{"compound": "Sr4As2ClBr", "space_group": "Cmmm", "system": "P2/m order with 62% unlike pairs", "method": "GGA-PBEsol", "total energy with respect to the P2/m configuration with 46% unlike-atom pairs [meV per atom]": 51.65}
{"compound": "In4Sb3Se", "space_group": "Cmmm", "method": "SCAN", "calculated E_g [eV]": 0.00}
{"compound": "Ti5TaSb2", "space_group": "P-4m2", "system": "+2% uniaxial strain along [001]", "method": "GGA-PBEsol", "strain energy [meV per atom]": 3.770, "uniaxial stress (tension positive) [GPa]": 3.573}
{"compound": "TiTa2NbO8", "space_group": "C222", "method": "GGA-PBEsol", "E_form [eV/atom]": -2.78}
{"compound": "ThBi", "space_group": "Imma", "method": "r²SCAN", "electronic DOS in a window of about ±0.4 eV centered on the Fermi energy [states/eV per atom]": 0.938, "maximum phonon frequency at Γ (simulation cell) [1/cm]": 127.9}
{"compound": "Pb2SnO4", "space_group": "I4/mmm", "system": "at 12 GPa", "method": "DFT-LDA", "calculated E_g [eV]": 2.02}
{"compound": "AlB4Sb3As2", "space_group": "R3m", "method": "PET-OMat-S (machine-learned potential)", "volume per atom [Å3/atom]": 18.3}
{"compound": "CoAl2", "space_group": "Fm-3m", "method": "GGA-PBEsol", "volume per atom [Å3/atom]": 14.6}
{"compound": "Ba2NiPtO6", "space_group": "P3m1", "method": "WC", "CBM effective mass [m0]": 2.15}
{"compound": "AgBiSb2Te4", "space_group": "Pmmm", "method": "HSE", "remark": "doubtful: it includes the strain energy of another functional's geometry", "relative energy E_rel (reference: I4/mmm ordering) [meV per atom]": -3.166}
{"compound": "Al2H2FBr3", "space_group": "P3m1", "method": "PET-MAD-S 1.6+D3(BJ) (machine-learned potential)", "remark": "without LO-TO splitting", "ω_max(Γ) [1/cm]": 1178}
{"compound": "NaInTiF6", "space_group": "P312", "method": "HSE", "calculated direct band gap [eV]": 3.364}
{"compound": "La5As4Bi", "space_group": "I4/mmm", "system": "-3% uniaxial strain along [110]", "method": "r²SCAN", "electronic DOS in a window of about ±0.2 eV centered on the Fermi energy [states/eV per atom]": 0.058, "strain energy [meV per atom]": 14.18, "uniaxial stress (tension positive) [GPa]": -5.129}
{"compound": "PtO2", "system": "freestanding sheet, on the lattice of SnO2", "method": "DFT-LDA", "conduction band minimum below the vacuum level [eV]": 5.66}
{"compound": "GdAuOS", "space_group": "Cmme", "method": "GGA-PBEsol", "volume per atom [Å3/atom]": 17.4}
{"compound": "CuFe2Se4", "space_group": "C2/m", "method": "r2SCAN+rVV10", "remark": "doubtful: it includes the strain energy of another functional's geometry", "E_form [eV/atom]": -0.23}
{"compound": "HfZrO4", "space_group": "Cmmm", "method": "GGA-PBEsol", "density ρ [g/cm³]": 7.368, "average nearest-neighbor distance ⟨d_NN⟩ [Å]": 2.080, "unit-cell edge length a [Å]": 6.827, "lattice constant b [Å]": 6.842, "c [Å]": 3.220, "min. NN distance for Zr [Å]": 2.094}
{"compound": "CsTlAg2Br4", "space_group": "I222", "method": "GGA-PBEsol", "E_form [eV/atom]": -0.87}
{"compound": "TaNbVN3", "space_group": "P3m1", "system": "+0.5% biaxial strain in the (0001) plane", "method": "GGA-PBEsol", "electronic DOS in a window of about ±0.2 eV centered on the Fermi energy [states/eV per atom]": 0.135, "strain energy [meV per atom]": 1.079, "average in-plane stress (σ_xx + σ_yy)/2 (tensile > 0) [GPa]": 3.848}
{"compound": "LaNi2In", "space_group": "Amm2", "method": "GGA-PBEsol", "electronic DOS in a window of about ±0.2 eV centered on the Fermi energy [states/eV per atom]": 0.483, "average Fermi velocity [10⁵ m/s]": 3.392, "total energy with respect to the Pmma structure [meV per atom]": 82.13}
{"compound": "Ti2Ru3Ni2Al3", "space_group": "P4mm", "method": "WC", "electronic DOS in a window of about ±0.2 eV centered on the Fermi energy [states/eV per atom]": 0.365}
{"compound": "Sr2LiAuO4", "space_group": "P4/mmm", "method": "SevenNet-l3i5 (machine-learned potential)", "volume per atom [Å3/atom]": 14.5}
{"compound": "ZnAl2SnN4", "space_group": "Pm", "system": "+1% biaxial strain in the (001) plane", "method": "PET-MAD-S 1.6 (machine-learned potential)", "strain energy [meV per atom]": 2.604, "average in-plane stress (σ_xx + σ_yy)/2 (tensile > 0) [GPa]": 3.476}
{"compound": "C6H8In2O4", "space_group": "P-1", "method": "DFT-LDA", "calculated direct band gap [eV]": 3.531}